Relaxed structures from a DFT study of dmap adsorbed on Ni/Si-terminated NiSi(111) precovered with 10.4 O per nm²

They can include metastable forms and reference structures, such as a clean host or a free molecule. Learned potentials proposed many of the starting structures, and made any amorphous part.

A slab (C5H12NNi42O13Si48), relaxed in rev-vdW-DF2 with the first 51 atoms held:
121
Lattice="12.2077 0 0 -3.6401 9.4845 0 0 0 27.5" pbc="T T F"
Si 10.925 0.632 6
Si 5.643 3.794 6
Si 0.36 6.955 6
Ni 10.224 2.833 6.214
Ni 4.942 5.995 6.214
Ni -0.341 9.156 6.214
Si 5.426 0.475 6.349
Si 0.144 3.637 6.349
Si 7.069 6.798 6.349
Si 1.746 1.488 6.425
Si 8.671 4.65 6.425
Si 3.389 7.811 6.425
Ni 3.874 2.291 6.56
Ni -1.409 5.453 6.56
Ni 5.516 8.614 6.56
Si 8.455 1.331 6.774
Si 3.172 4.492 6.774
Si -2.11 7.654 6.774
Ni 6.365 2.25 7.511
Ni 1.083 5.412 7.511
Ni 8.008 8.573 7.511
Ni -0.119 1.743 7.78
Ni 6.806 4.905 7.78
Ni 1.523 8.066 7.78
Si 9.998 2.662 8.517
Si 4.716 5.824 8.517
Si -0.567 8.985 8.517
Ni 2.372 1.702 8.731
Ni 9.297 4.863 8.731
Ni 4.015 8.025 8.731
Si 6.102 0.357 8.942
Si 4.499 2.505 8.866
Si 0.82 3.518 8.942
Si -0.783 5.667 8.866
Si 7.745 6.68 8.942
Si 6.142 8.828 8.866
Ni 8.229 1.16 9.077
Ni 2.947 4.321 9.077
Ni -2.336 7.483 9.077
Si 0.603 0.2 9.291
Si 7.528 3.361 9.291
Si 2.246 6.522 9.291
Ni 10.721 1.119 10.028
Ni 5.438 4.28 10.028
Ni 0.156 7.441 10.028
Ni 4.236 0.612 10.296
Ni -1.046 3.773 10.296
Ni 5.879 6.934 10.296
Si 2.147 1.531 11.033
Si 9.072 4.692 11.033
Si 3.789 7.854 11.033
Ni 1.409 3.725 11.215
Ni 8.37 6.892 11.236
Si 3.522 4.519 11.437
Si -0.113 5.542 11.391
Si -1.734 7.677 11.43
Ni 0.411 0.008 11.528
Ni 6.686 0.543 11.545
Si 8.886 1.375 11.543
Si 5.175 2.257 11.505
Ni 7.342 3.135 11.519
Ni 2.032 6.336 11.548
Si 6.862 8.729 11.485
Si 6.675 5.376 11.713
Si -0.335 2.198 11.766
Si 1.277 8.538 11.805
Ni 9.886 3.172 12.501
Ni 4.439 6.323 12.493
Ni -0.813 9.409 12.582
Ni 5.027 8.909 12.717
Ni 3.228 2.559 12.756
Ni -1.908 5.758 12.836
Ni 5.304 4.041 12.856
Ni 6.652 7.03 13.178
Si 1.327 3.494 13.556
Ni 0.573 5.684 13.575
Si 7.24 3.417 13.725
Ni 7.266 9.274 13.741
Si 6.67 0.626 13.906
Ni -0.439 2.018 13.943
Si -0.896 7.426 13.884
Si 2.686 6.312 13.982
Ni 1.219 8.083 13.971
Si -0.977 4.152 14.241
Si 8.504 6.048 14.163
O 7.272 2.024 14.562
O 8.153 4.444 14.58
Si 1.774 0.092 14.68
O 5.18 0.535 14.704
Si 3.939 1.749 14.737
O 4.024 9.034 14.717
O 0.187 0.471 14.824
Si 4.739 4.469 15.002
O 3.338 5.38 15.192
O -1.652 8.022 15.256
Si 5.601 9.283 15.295
Si 6.515 6.714 15.445
H 9.206 2.787 15.499
O 2.718 1.057 15.629
O 4.491 2.984 15.707
O 8.16 6.682 15.706
O 5.815 5.306 15.938
O 5.811 7.945 16.247
H 1.13 3.386 16.348
N -0.893 4.092 16.328
O 9.365 0.954 16.449
H 0.948 5.169 16.36
H -0.685 2.001 16.497
C 9.404 2.377 16.497
H 9.523 5.213 16.646
H -1.192 6.177 16.6
C 0.54 4.226 16.74
C 10.837 2.772 16.88
C -1.633 5.232 16.937
H 7.35 2.441 17.132
C 8.322 2.821 17.471
H 8.245 3.913 17.54
H 0.584 4.215 17.84
H 10.961 2.816 17.976
H -1.553 5.162 18.033
H 8.533 2.412 18.471

A slab (Ni42O12Si48), relaxed in rev-vdW-DF2 with the first 51 atoms held:
102
Lattice="12.2077 0 0 -3.6401 9.4845 0 0 0 27.5" pbc="T T F"
Si 10.925 0.632 6
Si 5.643 3.794 6
Si 0.36 6.955 6
Ni 10.224 2.833 6.214
Ni 4.942 5.995 6.214
Ni -0.341 9.156 6.214
Si 5.426 0.475 6.349
Si 0.144 3.637 6.349
Si 7.069 6.798 6.349
Si 1.746 1.488 6.425
Si 8.671 4.65 6.425
Si 3.389 7.811 6.425
Ni 3.874 2.291 6.56
Ni -1.409 5.453 6.56
Ni 5.516 8.614 6.56
Si 8.455 1.331 6.774
Si 3.172 4.492 6.774
Si -2.11 7.654 6.774
Ni 6.365 2.25 7.511
Ni 1.083 5.412 7.511
Ni 8.008 8.573 7.511
Ni -0.119 1.743 7.78
Ni 6.806 4.905 7.78
Ni 1.523 8.066 7.78
Si 9.998 2.662 8.517
Si 4.716 5.824 8.517
Si -0.567 8.985 8.517
Ni 2.372 1.702 8.731
Ni 9.297 4.863 8.731
Ni 4.015 8.025 8.731
Si 6.102 0.357 8.942
Si 4.499 2.505 8.866
Si 0.82 3.518 8.942
Si -0.783 5.667 8.866
Si 7.745 6.68 8.942
Si 6.142 8.828 8.866
Ni 8.229 1.16 9.077
Ni 2.947 4.321 9.077
Ni -2.336 7.483 9.077
Si 0.603 0.2 9.291
Si 7.528 3.361 9.291
Si 2.246 6.522 9.291
Ni 10.721 1.119 10.028
Ni 5.438 4.28 10.028
Ni 0.156 7.441 10.028
Ni 4.236 0.612 10.296
Ni -1.046 3.773 10.296
Ni 5.879 6.934 10.296
Si 2.147 1.531 11.033
Si 9.072 4.692 11.033
Si 3.789 7.854 11.033
Ni 1.421 3.719 11.22
Ni 8.365 6.887 11.26
Si -0.1 5.537 11.393
Si -1.723 7.702 11.412
Si 6.932 8.707 11.425
Ni 0.439 0.015 11.526
Si 8.881 1.385 11.505
Si 5.186 2.262 11.513
Ni 7.34 3.152 11.535
Si 3.546 4.508 11.461
Ni 6.693 0.536 11.563
Ni 2.047 6.33 11.55
Si -0.338 2.197 11.846
Si 6.656 5.421 11.794
Si 1.278 8.531 11.805
Ni 9.848 3.178 12.463
Ni 4.466 6.315 12.497
Ni 5.052 8.87 12.561
Ni -0.799 9.424 12.578
Ni 3.237 2.561 12.759
Ni -1.935 5.81 12.779
Ni 5.357 4.02 12.916
Ni 6.702 7.084 13.351
Si 1.349 3.519 13.589
Ni 0.572 5.701 13.59
Ni 7.277 9.456 13.596
Si 7.327 3.347 13.765
Si -0.899 7.452 13.878
Si 6.741 0.57 13.969
Si 2.697 6.282 14.004
Ni 1.229 8.076 13.972
Ni -0.446 2.154 14.073
Si -1.051 4.219 14.101
Si 8.583 5.986 14.283
O 7.384 1.954 14.597
O 8.233 4.373 14.624
Si 1.744 0.112 14.682
O 5.213 0.526 14.689
Si 3.968 1.733 14.736
O 0.171 0.526 14.8
Si 5.6 8.651 14.805
O 3.97 8.942 14.887
Si 4.783 4.456 15.062
O 3.408 5.406 15.215
O -1.711 8.028 15.216
O 2.745 1.032 15.605
O 4.511 2.96 15.714
Si 6.676 6.594 15.659
O 8.303 6.532 15.874
O 5.859 5.242 16.055
O 5.961 7.957 16.271
